At the DD-PBE0 on HSE06 geometries level, a fluorine-for-oxygen substitution next to a lanthanum-for-hafnium substitution in zircon-type hafnium silicate (charge -1, spin 1/2, about Cs symmetry, nucleus: Si with 4 O at 1.64 to 1.68 Å, 2.87 Å from the atom with the most spin) (remark: this charge is never the stable one; the isotropic part lacks core polarization) shows an A_iso(²⁹Si) of -30.6 MHz and an anisotropic HF interaction constant b for ²⁹Si (defined by A∥ = a + 2b) of -8.86 MHz. At the HSE06-D3(BJ)//r2SCAN+rVV10 level, the etch step (*Si)SiF3 + HCl(g) → *SiH + SiClF3(g) (HCl breaking the last Si-Si back bond; once the site has reacted with 2 HF) on Si(110) with a monolayer of H (one on each outermost Si atom) (1.25 nm² cell) (remark: r2SCAN+rVV10 missed its lab check on barriers; a lower path may exist) shows a forward barrier from the adsorbed state of 2.78 eV and a transition-state energy minus the sum of the isolated reactant energies of 2.58 eV. At the r2SCAN level, an H atom (neighbours Zn at 1.65 Å (which has 3 O), Zn at 1.71 Å (3 O); nearest O at 2.91 and 2.96 Å) at an O vacancy holding one H (charge 0; as H on metal; the missing O was bonded to 1 Ga and 2 Zn; nearest metals Zn at 1.7 Å, Ga at 1.9 Å, Zn at 2.3 Å, Zn at 3.2 Å and Zn at 3.4 Å) in amorphous oxide of Ga and Zn in the atomic ratio 1:2 (remark: not checked against measurements; a learned potential made the glass; it may ionize in a larger cell; this form is never the stable one in HSE06) shows an isotropic part of the ¹H hyperfine tensor of 163 MHz, a smallest-magnitude principal value of the ¹H hyperfine tensor of 159 MHz, a ¹H hyperfine coupling tensor principal component (intermediate in magnitude) of 161 MHz and a largest-magnitude principal value of the ¹H hyperfine tensor of 169 MHz. At the optB86b-vdW on r2SCAN geometries level, a rhodium-for-aluminum substitution in Ti2AlN in P63/mmc (remark: not checked against measurements) shows a defect formation energy of dissolved Rh, chemical potentials fixed by bulk Rh and bulk Al of 0.00 eV. At the HSE06 level, a gallium-for-silicon substitution next to the carbon self-interstitial in 4H-silicon carbide (4H polytype, charge 0, spin 1/2, on the quasi-cubic site of Si, about Cs symmetry, nucleus: Si with 5 C at 1.84 to 1.98 Å, 1.97 Å from the atom with the most spin) (remark: the isotropic part lacks core polarization) shows a ²⁹Si A-tensor principal component of least magnitude of 31.0 MHz, a middle principal silicon-29 HFC value by magnitude of 34.6 MHz and a silicon-29 hyperfine interaction along the principal axis of strongest coupling of 38.4 MHz. According to PW6B95-D3(BJ)//ωB97X-D3(BJ), the reactant complex of the gas-phase oxidative addition Ru(acac)2(CO) + CH3CH2I → Ru(C2H5)(acac)2I(CO) (singlet; acac: acetylacetonate) (remark: not checked against measurements) has a ΔH(298 K) relative to separated reactants of -71.3 kJ/mol. At the ωB97X-D3(BJ) level, the insertion reaction BBr3 + GeH2 → BBr2GeH2Br in the gas phase shows a d(B–Br) of the broken bond in the product of 3.56 angstrom, a B–Br Mayer bond order in the product (broken bond) of 0.02, a product B-Ge bond length (bond formed by the reaction) of 2.06 angstrom, a Mayer bond order (MBO) of the newly formed B–Ge bond in the product of 0.94, a product Ge-Br bond length (bond formed by the reaction) of 2.30 angstrom and a Mayer bond order (MBO) of the newly formed Ge–Br bond in the product of 1.01. At the r2SCAN+rVV10//rev-vdW-DF2 level, Si-terminated HfSi(210) (lattice constants b < c < a) with adsorbed SiIOCH3 (remark: the same calculation in rev-vdW-DF2 missed its lab check) shows a formation energy referenced to gas-phase CH4, H2O, SiH4, HI and H2 of -1.83 eV. According to LDA, a 5-layer stack of MoSe2 in AbA BcB CaC BcB CaC stacking (sites lettered from the bottom, anions in capitals) (remark: not checked against measurements) has an out-of-plane distance between the interfacial atomic planes of layers 1 and 2 from the bottom of 3.039 angstrom, an out-of-plane distance between the interfacial atomic planes of layers 2 and 3 from the bottom of 3.046 angstrom, an out-of-plane distance between the interfacial atomic planes of layers 3 and 4 from the bottom of 3.049 angstrom and an out-of-plane distance between the interfacial atomic planes of layers 4 and 5 from the bottom of 3.042 angstrom. According to r2SCAN+rVV10, the reaction O-Ta(NMe2)4* + H2O → O-Ta(NMe2)3(OH)* + HNMe2 (co-reactant's ligand exchange; following O-H* + Ta(NMe2)5 → O-Ta(NMe2)4* + HNMe2; the grafted Ta is bonded to one O and one OH of the surface) on monoclinic HfO2(-111) with hydroxyl coverages of 2.3 OH/nm² (terminal) and 2.3 OH/nm² (bridging) (1.31 nm² cell) has a zero-point vibrational contribution to the activation energy out of the adsorbed precursor state of -0.05 eV, a zero-point correction to ETS, with the separated reactants as the zero of energy of 0.07 eV, a change in the pre-reaction adsorption energy on including ZPE of 0.11 eV and a ZPE correction to the reaction energy, separated reactants → separated products of 0.07 eV. At the r2SCAN level, F-43m SiGe containing 3.7×10²⁰ cm⁻³ of Be_Ge defects (1.56% of Ge sites) (ordered alloy, periodic array of neutral dopants, at the undoped r2SCAN lattice, no spin-orbit coupling) (remark: not checked against measurements) shows a Fermi-surface band velocity as a fraction of the undoped band's, corrected for folding by the dopant superlattice of 0.97, a Bloch spectral weight of the unfolded band at the Fermi level EF of 78 %, a Be character of the band at the Fermi surface of 3.8 % and a projected weight of the undoped band on the atom to be replaced, at the Fermi surface of 0.9 %. According to RPBE on rescaled rev-vdW-DF2 geometries, F migration at Rh(100) (toward the bulk) (1.7 F atoms/nm², from its most stable site on the surface to that 2.15 to 4.3 Å deep) (remark: not checked against measurements; the saddle leads to a state with a displaced host atom) has an overall classical barrier height (ZPE excluded) of 5.29 eV.